DFT results

WMoC (No. 156), neutral interstitial W, 27-atom simulation cell, with respect to the elemental phases by DFT-PBE (remark: doubtful: it includes the strain energy of another functional's geometry) → formation enthalpy 7.6 eV
MoSi2C3 (No. 156) by DFT-PBE → density of states within about 0.4 eV of the Fermi energy 0.277 states/eV per atom
ZrGeO4 (No. 125), Bi at the Ge position, site fraction 1/4 by DFT-PBEsol → cell spin magnetic moment 0.969 μB, largest local spin magnetic moment μ_spin 0.122 μB
Li3Ag5 (P3m1) by DFT-PBE → E_form -0.1 eV per atom
VO2(B) (C2/m), (001) surface, 18.5 Å film by DFT-PBE → γ_surf 0.4 J/m2
PbBi, (010) film, about 13 Å thick (on the ordered crystal's own axes) by DFT-PBE → density of states within about 0.2 eV of the Fermi energy 0.516 states/eV per atom
In (No. 194), substitutional Sn (site 2 of 2), 2.78% Sn substitution by DFT-PBE → cell length a 3.393 Å, unit-cell parameter c 11.06 Å, doped-site bond distance d_avg, averaged over the 12 nearest neighbours 3.385 Å, per-atom volume change ΔV/V0 0.035 %
SnSi5Ge6 (No. 156), As at the Ge position (site 1 of 6), site fraction 1/24 by DFT-PBEsol → cell length a 4.004 Å, unit-cell parameter c 19.45 Å, doped-site bond distance d_avg, averaged over the 4 nearest neighbours 2.457 Å, per-atom volume change ΔV/V0 0.196 %
TiNiSi4 (No. 123), Pt at the Ni position, site fraction 1/4 by DFT-PBEsol → density of states within about 0.4 eV of the Fermi energy 0.325 states/eV per atom
C15 ZrMo2 by vdW-DF-cx → density of states within about 0.4 eV of the Fermi energy 0.646 states/eV per atom
ZrTiSi2 (Pmc21) by DFT-PBEsol → wavenumber of the lowest-lying optical phonon at the Brillouin zone centre (negative if imaginary) 144.3 cm⁻¹
NbMoReS6 (No. 8), atomically thin sheet, 1-layer by r2SCAN+D3(BJ) → hole eff. mass (directional harmonic avg.) 3.014 mₑ